Calculated properties

According to PBEsol on HSE06 geometries, Fe on B's site in BN in F-43m (charge -1, spin 2, about D2d symmetry, nucleus: B with 4 N at 1.51 to 1.59 Å, 2.59 Å from the atom with the most spin, mean of 4 alike) (remark: not a gapped ground state in this method) has an isotropic hyperfine parameter a for ¹¹B of 2.02 MHz, an A_dip(¹¹B) (A∥ = A_iso + 2A_dip) of 1.21 MHz, a ¹¹B quadrupolar coupling constant CQ of -0.52 MHz and an integrated spin magnetization in the atom's Voronoi volume of 0.019 electrons.